First-principles data

Formula & Case & Theory & Remark & C_Q (e²qQ/h) of ¹⁷O [MHz] & Quadrupolar asymmetry parameter ηQ \\
\hline
a-InGaZnO4 & O atom (bonded to 1 In and 2 Ga; 2.55 Å from the defect) at an O vacancy holding one H (charge -1; as H on metal; the missing O was bonded to 3 In and 1 Ga; nearest metals In at 1.6 Å, In at 1.8 Å, In at 2.2 Å, Zn at 3.5 Å and Ga at 3.6 Å) & r²SCAN & such values missed their lab check; a learned potential made the glass; metals trap two of the electrons, and in HSE06 such forms are almost never as stable as charge +1; the sign means little, as η is near 1 & 4.80 & 0.91 \\